Relaxed structures from a DFT study of these cases:
- the etch step (*Ge)(*Si)(*SiCl)SiCl + Cl2(g) → (*Si)(*SiCl)SiCl2 + *GeCl (Cl2 breaking the Si-Ge back bond; Ge in place of one of the site's Si neighbours) on Si(100)-(2×1), with one Cl on each dimer atom
- the etch step Cl2(g) → Cl (held as an anion, near the surface but with no covalent bond to it) + Cl (on the site's own Si and its neighbour Si), with the surface's Si-Si parted (the first reaction of Cl2 near the Si-Ge back bond of (*Ge)(*Si)(*SiCl)SiCl; Ge in place of one of the site's Si neighbours) on Si(100)-(2×1), with one Cl on each dimer atom

They can include metastable forms, forms that only their symmetry keeps from distorting, and reference structures, such as a clean host or a free molecule. Many lattices were held, and may come from another functional. Learned potentials proposed many of the starting structures, and made any amorphous part.

A slab (10 Cl, 1 Ge, 16 H and 55 Si atoms), relaxed in r2SCAN+rVV10 with the first 32 atoms held:
82
Lattice="10.8715 0 0 0 10.8715 0 0 0 27.5" pbc="T T F"
H 0.805 0.805 6.004
H 6.24 0.804 6
H 1.913 1.913 6.004
H 7.35 1.914 6
H 3.523 3.523 6.004
H 8.958 3.522 6
H 4.63 4.63 6.004
H 10.068 4.632 6
H 0.804 6.24 6
H 6.241 6.241 6.004
H 1.914 7.35 6
H 7.348 7.348 6.004
H 3.522 8.958 6
H 8.959 8.959 6.004
H 4.632 10.068 6
H 10.066 10.066 6.004
Si 0 0 6.927
Si 5.436 0 6.927
Si 2.718 2.718 6.927
Si 8.154 2.718 6.927
Si 0 5.436 6.927
Si 5.436 5.436 6.927
Si 2.718 8.154 6.927
Si 8.154 8.154 6.927
Si 4.077 1.359 8.286
Si 9.513 1.359 8.286
Si 1.359 4.077 8.286
Si 6.795 4.077 8.286
Si 4.077 6.795 8.286
Si 9.513 6.795 8.286
Si 1.359 9.513 8.286
Si 6.795 9.513 8.286
Si 8.132 0.023 9.641
Si 5.459 2.696 9.641
Si 10.851 2.74 9.641
Si 8.173 5.415 9.639
Si 2.696 5.457 9.641
Si 0.021 8.135 9.639
Si 5.413 8.176 9.641
Si 2.74 10.848 9.641
Si 1.36 1.359 10.917
Si 4.078 4.076 10.917
Si 6.793 6.795 10.919
Si 9.513 9.514 10.919
Si 6.796 1.359 11.076
Si 9.51 4.078 11.069
Si 1.359 6.798 11.069
Si 4.077 9.512 11.076
Si 0.003 0 12.24
Si 2.726 2.71 12.232
Si 5.437 5.433 12.24
Si 8.148 8.16 12.237
Si 5.435 0.001 12.473
Si 8.159 2.717 12.47
Si 10.852 5.456 12.453
Si 2.719 8.149 12.471
Si 9.578 1.288 13.722
Si 4.011 1.425 13.718
Ge 1.412 4.025 13.747
Si 6.734 4.14 13.717
Si 4.149 6.73 13.722
Si 9.439 6.868 13.714
Si 6.858 9.449 13.72
Si 1.296 9.575 13.717
Si 2.221 0.493 14.935
Si 4.946 3.214 14.934
Si 7.649 5.94 14.926
Si 5.942 7.653 14.93
Si 10.366 8.66 14.924
Si 8.654 10.366 14.93
Si 0.494 2.181 14.959
Si 3.258 4.941 14.958
Cl 0.013 2.665 16.896
Cl 5.445 2.701 16.862
Cl 2.784 5.417 16.898
Cl 8.149 5.436 16.859
Cl 5.444 8.141 16.865
Cl 0.002 8.162 16.857
Cl 2.739 10.865 16.862
Cl 8.166 10.863 16.865
Cl 10.832 5.577 19.152
Cl 1.113 4.276 20.119

A slab (10 Cl, 1 Ge, 16 H and 55 Si atoms), relaxed in r2SCAN+rVV10 with the first 32 atoms held:
82
Lattice="10.8715 0 0 0 10.8715 0 0 0 27.5" pbc="T T F"
H 0.805 0.805 6.004
H 6.24 0.804 6
H 1.913 1.913 6.004
H 7.35 1.914 6
H 3.523 3.523 6.004
H 8.958 3.522 6
H 4.63 4.63 6.004
H 10.068 4.632 6
H 0.804 6.24 6
H 6.241 6.241 6.004
H 1.914 7.35 6
H 7.348 7.348 6.004
H 3.522 8.958 6
H 8.959 8.959 6.004
H 4.632 10.068 6
H 10.066 10.066 6.004
Si 0 0 6.927
Si 5.436 0 6.927
Si 2.718 2.718 6.927
Si 8.154 2.718 6.927
Si 0 5.436 6.927
Si 5.436 5.436 6.927
Si 2.718 8.154 6.927
Si 8.154 8.154 6.927
Si 4.077 1.359 8.286
Si 9.513 1.359 8.286
Si 1.359 4.077 8.286
Si 6.795 4.077 8.286
Si 4.077 6.795 8.286
Si 9.513 6.795 8.286
Si 1.359 9.513 8.286
Si 6.795 9.513 8.286
Si 8.132 0.022 9.641
Si 5.459 2.696 9.641
Si 10.851 2.74 9.641
Si 8.173 5.415 9.639
Si 2.696 5.457 9.641
Si 0.022 8.134 9.639
Si 5.413 8.176 9.641
Si 2.74 10.848 9.641
Si 1.36 1.359 10.918
Si 4.077 4.075 10.917
Si 6.793 6.795 10.918
Si 9.513 9.514 10.919
Si 6.796 1.358 11.076
Si 9.51 4.077 11.07
Si 1.359 6.798 11.07
Si 4.077 9.511 11.076
Si 0.004 -0.001 12.24
Si 2.726 2.71 12.233
Si 5.437 5.433 12.238
Si 8.149 8.159 12.236
Si 5.436 0 12.473
Si 8.16 2.716 12.471
Si 10.852 5.456 12.453
Si 2.72 8.149 12.471
Si 9.578 1.286 13.723
Si 4.012 1.424 13.719
Ge 1.412 4.026 13.748
Si 6.734 4.14 13.714
Si 4.151 6.731 13.722
Si 9.44 6.868 13.714
Si 6.861 9.448 13.72
Si 1.296 9.574 13.717
Si 2.222 0.491 14.935
Si 4.946 3.214 14.933
Si 7.651 5.937 14.927
Si 5.946 7.651 14.93
Si 10.37 8.657 14.927
Si 8.657 10.363 14.932
Si 0.495 2.18 14.958
Si 3.259 4.942 14.957
Cl 0.005 2.664 16.896
Cl 5.451 2.7 16.86
Cl 2.785 5.433 16.898
Cl 8.155 5.43 16.854
Cl 5.452 8.144 16.865
Cl 0 8.151 16.856
Cl 2.74 10.863 16.862
Cl 8.169 10.859 16.868
Cl 0.076 5.379 19.235
Cl 9.701 6.702 20.04

A slab (10 Cl, 1 Ge, 16 H and 55 Si atoms), relaxed in r2SCAN+rVV10 with the first 32 atoms held:
82
Lattice="10.8715 0 0 0 10.8715 0 0 0 27.5" pbc="T T F"
H 0.805 0.805 6.004
H 6.24 0.804 6
H 1.913 1.913 6.004
H 7.35 1.914 6
H 3.523 3.523 6.004
H 8.958 3.522 6
H 4.63 4.63 6.004
H 10.068 4.632 6
H 0.804 6.24 6
H 6.241 6.241 6.004
H 1.914 7.35 6
H 7.348 7.348 6.004
H 3.522 8.958 6
H 8.959 8.959 6.004
H 4.632 10.068 6
H 10.066 10.066 6.004
Si 0 0 6.927
Si 5.436 0 6.927
Si 2.718 2.718 6.927
Si 8.154 2.718 6.927
Si 0 5.436 6.927
Si 5.436 5.436 6.927
Si 2.718 8.154 6.927
Si 8.154 8.154 6.927
Si 4.077 1.359 8.286
Si 9.513 1.359 8.286
Si 1.359 4.077 8.286
Si 6.795 4.077 8.286
Si 4.077 6.795 8.286
Si 9.513 6.795 8.286
Si 1.359 9.513 8.286
Si 6.795 9.513 8.286
Si 8.131 0.023 9.641
Si 5.458 2.696 9.641
Si 10.851 2.74 9.641
Si 8.173 5.415 9.64
Si 2.697 5.456 9.641
Si 0.021 8.134 9.639
Si 5.413 8.176 9.641
Si 2.74 10.849 9.641
Si 1.361 1.359 10.919
Si 4.078 4.076 10.92
Si 6.793 6.795 10.919
Si 9.512 9.513 10.917
Si 6.795 1.359 11.076
Si 9.51 4.077 11.07
Si 1.359 6.797 11.07
Si 4.077 9.512 11.076
Si 2.726 2.711 12.235
Si 5.436 5.434 12.242
Si 8.147 8.16 12.236
Si 0.002 10.87 12.238
Si 5.435 -0.001 12.473
Si 8.157 2.718 12.471
Si 10.852 5.456 12.454
Si 2.719 8.148 12.47
Si 9.574 1.285 13.719
Si 4.011 1.424 13.719
Si 6.734 4.141 13.72
Si 4.15 6.732 13.725
Si 9.438 6.869 13.714
Si 6.858 9.447 13.721
Si 1.294 9.573 13.715
Ge 1.407 4.024 13.751
Si 2.221 0.488 14.932
Si 4.945 3.213 14.935
Si 7.652 5.939 14.933
Si 5.945 7.652 14.935
Si 10.366 8.658 14.926
Si 8.654 10.364 14.931
Si 0.492 2.174 14.954
Si 3.256 4.94 14.957
Cl 0.009 2.652 16.892
Cl 5.448 2.706 16.864
Cl 2.799 5.439 16.905
Cl 8.161 5.446 16.863
Cl 5.459 8.148 16.871
Cl 10.865 8.148 16.854
Cl 2.737 10.857 16.859
Cl 8.168 10.862 16.867
Cl 0.358 5.362 19.119
Cl 9.707 5.771 20.334

A slab (10 Cl, 1 Ge, 16 H and 55 Si atoms), relaxed in r2SCAN+rVV10 with the first 32 atoms held:
82
Lattice="10.8715 0 0 0 10.8715 0 0 0 27.5" pbc="T T F"
H 0.805 0.805 6.004
H 6.24 0.804 6
H 1.913 1.913 6.004
H 7.35 1.914 6
H 3.523 3.523 6.004
H 8.958 3.522 6
H 4.63 4.63 6.004
H 10.068 4.632 6
H 0.804 6.24 6
H 6.241 6.241 6.004
H 1.914 7.35 6
H 7.348 7.348 6.004
H 3.522 8.958 6
H 8.959 8.959 6.004
H 4.632 10.068 6
H 10.066 10.066 6.004
Si 0 0 6.927
Si 5.436 0 6.927
Si 2.718 2.718 6.927
Si 8.154 2.718 6.927
Si 0 5.436 6.927
Si 5.436 5.436 6.927
Si 2.718 8.154 6.927
Si 8.154 8.154 6.927
Si 4.077 1.359 8.286
Si 9.513 1.359 8.286
Si 1.359 4.077 8.286
Si 6.795 4.077 8.286
Si 4.077 6.795 8.286
Si 9.513 6.795 8.286
Si 1.359 9.513 8.286
Si 6.795 9.513 8.286
Si 8.132 0.027 9.636
Si 0.008 2.72 9.617
Si 5.451 2.703 9.65
Si 8.123 5.436 9.608
Si 2.708 5.454 9.649
Si 0.045 8.123 9.636
Si 5.404 8.176 9.646
Si 2.743 10.848 9.688
Si 9.457 4.041 10.924
Si 6.77 6.805 10.94
Si 9.548 9.529 10.882
Si 1.396 1.419 10.986
Si 4.11 4.114 10.955
Si 6.775 1.349 11.072
Si 1.379 6.783 11.087
Si 4.062 9.448 11.13
Si 8.153 8.205 12.18
Si 0.053 10.847 12.229
Si 2.763 2.827 12.347
Si 5.473 5.424 12.33
Si 10.703 5.452 12.27
Si 8.218 2.689 12.396
Si 5.402 0 12.473
Si 2.764 8.028 12.604
Si 9.447 6.91 13.621
Si 9.56 1.216 13.673
Ge 1.068 4.008 13.674
Si 6.916 4.148 13.682
Si 6.869 9.458 13.67
Si 1.357 9.577 13.727
Si 4.034 1.457 13.766
Si 4.205 6.566 13.971
Si 7.757 5.986 14.94
Si 6.012 7.705 14.945
Si 10.409 8.652 14.865
Si 8.675 10.3 14.914
Si 2.217 0.526 14.98
Si 0.389 2.115 14.984
Si 5.365 2.987 14.952
Cl 1.278 5.793 15.046
Si 4.134 4.797 15.755
Cl 6.183 2.065 16.595
Cl 5.491 8.674 16.696
Cl 2.702 3.724 16.815
Cl 8.523 5.468 16.774
Cl 0.018 8.217 16.82
Cl 2.659 0.038 16.924
Cl 10.55 2.538 16.856
Cl 8.398 10.612 16.924
Cl 5.198 5.543 17.349

A slab (10 Cl, 1 Ge, 16 H and 55 Si atoms), relaxed in r2SCAN+rVV10 with the first 32 atoms held:
82
Lattice="10.8715 0 0 0 10.8715 0 0 0 27.5" pbc="T T F"
H 0.805 0.805 6.004
H 6.24 0.804 6
H 1.913 1.913 6.004
H 7.35 1.914 6
H 3.523 3.523 6.004
H 8.958 3.522 6
H 4.63 4.63 6.004
H 10.068 4.632 6
H 0.804 6.24 6
H 6.241 6.241 6.004
H 1.914 7.35 6
H 7.348 7.348 6.004
H 3.522 8.958 6
H 8.959 8.959 6.004
H 4.632 10.068 6
H 10.066 10.066 6.004
Si 0 0 6.927
Si 5.436 0 6.927
Si 2.718 2.718 6.927
Si 8.154 2.718 6.927
Si 0 5.436 6.927
Si 5.436 5.436 6.927
Si 2.718 8.154 6.927
Si 8.154 8.154 6.927
Si 4.077 1.359 8.286
Si 9.513 1.359 8.286
Si 1.359 4.077 8.286
Si 6.795 4.077 8.286
Si 4.077 6.795 8.286
Si 9.513 6.795 8.286
Si 1.359 9.513 8.286
Si 6.795 9.513 8.286
Si 8.132 0.022 9.641
Si 5.458 2.697 9.641
Si 10.852 2.738 9.642
Si 8.174 5.415 9.639
Si 2.696 5.456 9.641
Si 0.021 8.134 9.639
Si 5.413 8.176 9.64
Si 2.739 10.848 9.643
Si 1.36 1.359 10.922
Si 4.077 4.076 10.919
Si 6.794 6.797 10.916
Si 9.514 9.514 10.919
Si 6.794 1.358 11.074
Si 9.511 4.078 11.07
Si 1.359 6.797 11.069
Si 4.077 9.51 11.077
Si 2.726 2.712 12.238
Si 5.436 5.437 12.237
Si 8.147 8.16 12.235
Si 0.003 10.869 12.242
Si 5.434 0.002 12.472
Si 8.156 2.716 12.467
Si 10.853 5.456 12.455
Si 2.717 8.148 12.473
Si 9.573 1.285 13.719
Si 4.01 1.424 13.724
Si 6.733 4.143 13.71
Si 4.149 6.729 13.723
Si 9.437 6.868 13.712
Si 6.857 9.448 13.718
Si 1.297 9.576 13.722
Ge 1.409 4.025 13.757
Si 2.219 0.495 14.945
Si 4.956 3.21 14.933
Si 7.649 5.938 14.929
Si 5.942 7.653 14.931
Si 10.367 8.655 14.925
Si 8.654 10.362 14.93
Si 0.485 2.178 14.962
Si 3.263 4.937 14.962
Cl 5.511 2.686 16.84
Cl 2.72 0.005 16.877
Cl 10.841 2.654 16.89
Cl 8.154 5.436 16.859
Cl 2.793 5.462 16.903
Cl 10.868 8.141 16.853
Cl 5.445 8.159 16.862
Cl 8.167 10.853 16.866
Cl 2.756 3.141 19.132
Cl 2.556 1.565 20.336

A slab (10 Cl, 1 Ge, 16 H and 55 Si atoms), relaxed in r2SCAN+rVV10 with the first 32 atoms held:
82
Lattice="10.8715 0 0 0 10.8715 0 0 0 27.5" pbc="T T F"
H 0.805 0.805 6.004
H 6.24 0.804 6
H 1.913 1.913 6.004
H 7.35 1.914 6
H 3.523 3.523 6.004
H 8.958 3.522 6
H 4.63 4.63 6.004
H 10.068 4.632 6
H 0.804 6.24 6
H 6.241 6.241 6.004
H 1.914 7.35 6
H 7.348 7.348 6.004
H 3.522 8.958 6
H 8.959 8.959 6.004
H 4.632 10.068 6
H 10.066 10.066 6.004
Si 0 0 6.927
Si 5.436 0 6.927
Si 2.718 2.718 6.927
Si 8.154 2.718 6.927
Si 0 5.436 6.927
Si 5.436 5.436 6.927
Si 2.718 8.154 6.927
Si 8.154 8.154 6.927
Si 4.077 1.359 8.286
Si 9.513 1.359 8.286
Si 1.359 4.077 8.286
Si 6.795 4.077 8.286
Si 4.077 6.795 8.286
Si 9.513 6.795 8.286
Si 1.359 9.513 8.286
Si 6.795 9.513 8.286
Si 8.14 0.015 9.649
Si 5.466 2.688 9.636
Si 10.855 2.735 9.64
Si 8.171 5.419 9.634
Si 2.689 5.463 9.637
Si 0.015 8.141 9.649
Si 5.416 8.173 9.638
Si 2.733 10.853 9.639
Si 1.349 1.348 10.932
Si 4.078 4.074 10.891
Si 6.806 6.806 10.922
Si 9.514 9.515 10.952
Si 6.8 1.352 11.077
Si 9.51 4.079 11.051
Si 1.355 6.801 11.074
Si 4.071 9.508 11.057
Si 2.737 2.714 12.209
Si 5.438 5.424 12.204
Si 8.149 8.157 12.279
Si 0.003 10.869 12.29
Si 10.834 5.457 12.447
Si 8.18 2.714 12.456
Si 2.713 8.166 12.467
Si 5.436 10.846 12.455
Si 3.982 1.386 13.667
Ge 1.378 3.975 13.7
Si 6.768 4.175 13.659
Si 4.202 6.758 13.663
Si 9.567 1.3 13.766
Si 9.449 6.863 13.761
Si 6.846 9.455 13.757
Si 1.295 9.559 13.775
Si 5.244 2.917 14.887
Si 2.863 5.342 14.932
Si 2.226 0.491 14.966
Si 0.495 2.179 15.005
Si 7.651 5.932 14.956
Si 5.946 7.646 14.966
Si 10.337 8.675 14.982
Si 8.645 10.37 14.961
Cl 1.821 6.521 16.183
Cl 6.246 1.93 16.359
Cl 3.979 4.095 16.356
Cl 2.817 0.04 16.873
Cl 0.104 2.746 16.923
Cl 8.088 5.348 16.869
Cl 5.373 8.053 16.885
Cl 10.562 8.398 17.005
Cl 8.329 10.682 16.964
Cl 2.943 4.782 18.662

A slab (10 Cl, 1 Ge, 16 H and 55 Si atoms), relaxed in r2SCAN+rVV10 with the first 32 atoms held:
82
Lattice="10.8715 0 0 0 10.8715 0 0 0 27.5" pbc="T T F"
H 0.805 0.805 6.004
H 6.24 0.804 6
H 1.913 1.913 6.004
H 7.35 1.914 6
H 3.523 3.523 6.004
H 8.958 3.522 6
H 4.63 4.63 6.004
H 10.068 4.632 6
H 0.804 6.24 6
H 6.241 6.241 6.004
H 1.914 7.35 6
H 7.348 7.348 6.004
H 3.522 8.958 6
H 8.959 8.959 6.004
H 4.632 10.068 6
H 10.066 10.066 6.004
Si 0 0 6.927
Si 5.436 0 6.927
Si 2.718 2.718 6.927
Si 8.154 2.718 6.927
Si 0 5.436 6.927
Si 5.436 5.436 6.927
Si 2.718 8.154 6.927
Si 8.154 8.154 6.927
Si 4.077 1.359 8.286
Si 9.513 1.359 8.286
Si 1.359 4.077 8.286
Si 6.795 4.077 8.286
Si 4.077 6.795 8.286
Si 9.513 6.795 8.286
Si 1.359 9.513 8.286
Si 6.795 9.513 8.286
Si 8.131 0.023 9.64
Si 5.459 2.696 9.642
Si 10.85 2.74 9.641
Si 8.174 5.414 9.639
Si 2.697 5.455 9.641
Si 0.021 8.133 9.639
Si 5.414 8.176 9.641
Si 2.739 10.849 9.641
Si 1.36 1.358 10.919
Si 4.078 4.075 10.92
Si 6.794 6.794 10.917
Si 9.511 9.514 10.916
Si 6.796 1.359 11.077
Si 9.509 4.076 11.071
Si 1.359 6.795 11.069
Si 4.077 9.513 11.075
Si -0.001 0 12.237
Si 2.725 2.709 12.236
Si 5.44 5.433 12.239
Si 8.148 8.159 12.235
Si 5.436 0.001 12.473
Si 8.158 2.717 12.475
Si 10.852 5.453 12.455
Si 2.719 8.149 12.466
Si 9.578 1.285 13.726
Si 4.012 1.426 13.722
Si 6.731 4.139 13.722
Si 4.153 6.734 13.716
Si 9.439 6.867 13.713
Si 6.86 9.448 13.72
Si 1.291 9.571 13.709
Ge 1.412 4.025 13.753
Si 2.227 0.476 14.932
Si 4.94 3.219 14.943
Si 7.651 5.938 14.929
Si 5.945 7.652 14.932
Si 10.367 8.656 14.927
Si 8.654 10.363 14.934
Si 0.501 2.172 14.962
Si 3.256 4.953 14.957
Cl 2.755 10.784 16.835
Cl 5.434 2.708 16.872
Cl 10.853 2.651 16.903
Cl 8.161 5.441 16.858
Cl 2.773 5.48 16.881
Cl 5.459 8.139 16.869
Cl 10.866 8.154 16.857
Cl 8.159 10.858 16.868
Cl 2.293 2.666 19.102
Cl 3.851 2.685 20.346

A slab (10 Cl, 1 Ge, 16 H and 55 Si atoms), relaxed in r2SCAN+rVV10 with the first 32 atoms held:
82
Lattice="10.8715 0 0 0 10.8715 0 0 0 27.5" pbc="T T F"
H 0.805 0.805 6.004
H 6.24 0.804 6
H 1.913 1.913 6.004
H 7.35 1.914 6
H 3.523 3.523 6.004
H 8.958 3.522 6
H 4.63 4.63 6.004
H 10.068 4.632 6
H 0.804 6.24 6
H 6.241 6.241 6.004
H 1.914 7.35 6
H 7.348 7.348 6.004
H 3.522 8.958 6
H 8.959 8.959 6.004
H 4.632 10.068 6
H 10.066 10.066 6.004
Si 0 0 6.927
Si 5.436 0 6.927
Si 2.718 2.718 6.927
Si 8.154 2.718 6.927
Si 0 5.436 6.927
Si 5.436 5.436 6.927
Si 2.718 8.154 6.927
Si 8.154 8.154 6.927
Si 4.077 1.359 8.286
Si 9.513 1.359 8.286
Si 1.359 4.077 8.286
Si 6.795 4.077 8.286
Si 4.077 6.795 8.286
Si 9.513 6.795 8.286
Si 1.359 9.513 8.286
Si 6.795 9.513 8.286
Si 8.132 0.023 9.641
Si 5.459 2.697 9.641
Si 10.85 2.74 9.641
Si 8.173 5.414 9.64
Si 2.696 5.457 9.642
Si 0.022 8.134 9.638
Si 5.413 8.176 9.641
Si 2.74 10.848 9.641
Si 1.359 1.358 10.917
Si 4.078 4.076 10.919
Si 6.793 6.794 10.919
Si 9.514 9.514 10.918
Si 6.795 1.361 11.076
Si 9.509 4.077 11.071
Si 1.358 6.798 11.07
Si 4.077 9.511 11.076
Si 0.002 0 12.24
Si 2.725 2.71 12.231
Si 5.436 5.434 12.243
Si 8.151 8.158 12.235
Si 5.435 0.002 12.47
Si 8.157 2.719 12.473
Si 10.851 5.457 12.455
Si 2.717 8.149 12.472
Si 9.575 1.287 13.723
Si 4.009 1.424 13.717
Ge 1.411 4.025 13.747
Si 6.734 4.145 13.722
Si 4.15 6.734 13.725
Si 9.437 6.867 13.718
Si 6.862 9.451 13.713
Si 1.294 9.575 13.719
Si 2.219 0.493 14.937
Si 4.948 3.209 14.934
Si 7.646 5.944 14.939
Si 5.943 7.663 14.928
Si 10.368 8.656 14.93
Si 8.655 10.364 14.932
Si 0.492 2.182 14.96
Si 3.259 4.939 14.957
Cl 5.458 2.664 16.848
Cl 5.438 8.192 16.848
Cl 0.003 2.666 16.896
Cl 2.737 5.429 16.895
Cl 8.135 5.451 16.874
Cl -0.001 8.151 16.86
Cl 2.728 10.864 16.865
Cl 8.164 10.857 16.867
Cl 4.99 5.418 19.148
Cl 6.512 5.426 20.435

A slab (10 Cl, 1 Ge, 16 H and 55 Si atoms), relaxed in r2SCAN+rVV10 with the first 32 atoms held:
82
Lattice="10.8715 0 0 0 10.8715 0 0 0 27.5" pbc="T T F"
H 0.805 0.805 6.004
H 6.24 0.804 6
H 1.913 1.913 6.004
H 7.35 1.914 6
H 3.523 3.523 6.004
H 8.958 3.522 6
H 4.63 4.63 6.004
H 10.068 4.632 6
H 0.804 6.24 6
H 6.241 6.241 6.004
H 1.914 7.35 6
H 7.348 7.348 6.004
H 3.522 8.958 6
H 8.959 8.959 6.004
H 4.632 10.068 6
H 10.066 10.066 6.004
Si 0 0 6.927
Si 5.436 0 6.927
Si 2.718 2.718 6.927
Si 8.154 2.718 6.927
Si 0 5.436 6.927
Si 5.436 5.436 6.927
Si 2.718 8.154 6.927
Si 8.154 8.154 6.927
Si 4.077 1.359 8.286
Si 9.513 1.359 8.286
Si 1.359 4.077 8.286
Si 6.795 4.077 8.286
Si 4.077 6.795 8.286
Si 9.513 6.795 8.286
Si 1.359 9.513 8.286
Si 6.795 9.513 8.286
Si 8.131 0.023 9.64
Si 5.459 2.696 9.641
Si 10.852 2.739 9.642
Si 8.174 5.413 9.638
Si 2.697 5.456 9.64
Si 0.021 8.134 9.639
Si 5.413 8.176 9.641
Si 2.74 10.848 9.641
Si 1.36 1.356 10.919
Si 4.079 4.076 10.919
Si 6.795 6.794 10.916
Si 9.51 9.515 10.917
Si 6.796 1.359 11.076
Si 9.509 4.076 11.07
Si 1.359 6.797 11.068
Si 4.077 9.512 11.076
Si -0.001 0 12.239
Si 2.728 2.709 12.234
Si 5.439 5.433 12.239
Si 8.147 8.159 12.236
Si 5.436 0.001 12.472
Si 8.158 2.716 12.474
Si 10.852 5.454 12.453
Si 2.718 8.148 12.468
Si 9.578 1.286 13.727
Si 4.012 1.423 13.721
Ge 1.41 4.022 13.747
Si 6.733 4.141 13.72
Si 4.152 6.733 13.718
Si 9.439 6.867 13.712
Si 6.859 9.448 13.721
Si 1.292 9.571 13.712
Si 2.221 0.483 14.931
Si 4.938 3.221 14.935
Si 7.651 5.94 14.929
Si 5.943 7.653 14.933
Si 10.366 8.656 14.928
Si 8.653 10.364 14.933
Si 0.498 2.177 14.964
Si 3.25 4.951 14.955
Cl 2.745 10.818 16.844
Cl 0.027 2.656 16.905
Cl 5.467 2.71 16.867
Cl 8.162 5.446 16.86
Cl 2.766 5.464 16.883
Cl 5.452 8.137 16.871
Cl 10.864 8.155 16.859
Cl 8.156 10.861 16.867
Cl 3.204 2.685 19.164
Cl 1.696 2.542 20.46
